Computed values

CuNiYLa (space group Amm2, No. 38), neutral Ni_{Cu}, relative to the pure elements, supercell of 24 atoms
functional: HSE
remark: doubtful: it includes the strain energy of another functional's geometry
formation energy: -0.37 eV

Al₂Ni₄TiSc (space group P4/mmm, No. 123), W_{Ti}, on 1 of 4 sublattice sites
functional: r2SCAN+SOC
DOS within ~0.4 eV of E_F: 0.639 states/eV per atom

LaSe2 (space group Immm), (100) surface, 4.3 Å film
functional: r²SCAN
E_surf: 0.55 J/m^2

AlGa₂As₃ (space group P31m, No. 157), (10-10) surface plane, 12.0 Å thin film
functional: HSE
ionisation energy: 5.57 eV